Simulation summary

| formula | space group | case | functional | remark | result |
|---|---|---|---|---|---|
| cubic Cu | Fm-3m | biaxial tension, εxx = εyy, σzz = 0, z ⊥ (111) | r2SCAN | past the first instability in r2SCAN | lowest phonon frequency (over a small supercell's wavevectors without the translations, negative if imaginary, at 12% biaxial strain) 0.62 THz |
| cubic CeO2 | Fm-3m | fluorite structure, uniaxial tension along [110], all other stress components relaxed | r2SCAN | past the first instability in r2SCAN | lowest phonon frequency (over a small supercell's wavevectors without the translations, negative if imaginary, at 15% tensile strain) -1.17 THz; lowest phonon frequency (over a small supercell's wavevectors without the translations, negative if imaginary, at 22.5% tensile strain) -4.34 THz |
| cubic Mo | Im-3m | [211] tensile deformation with full transverse and shear relaxation | r2SCAN | - | lowest phonon frequency (over a small supercell's wavevectors without the translations, negative if imaginary, at 17.5% tensile strain) 2.62 THz |
| cubic Al | Fm-3m | under (110)[001] shear, all other stress components relaxed | r2SCAN | - | lowest phonon frequency (over a small supercell's wavevectors without the translations, negative if imaginary, at 17.5% shear strain) 2.07 THz |